| formula | space group | theory | result |
|---|---|---|---|
| C₂₄H₁₆Cl₂CuN₂O₄ | P1̄, No. 2 | r²SCAN+rVV10 | other spins edge below the valence band top 0.49 eV; other spins edge above the conduction band bottom 0.03 eV |
| Sc2CoSn6 | Cmmm | r2SCAN meta-GGA | quadrupole coupling size (Co) 6.34 MHz; highest NQR line (Co) 1.36 MHz |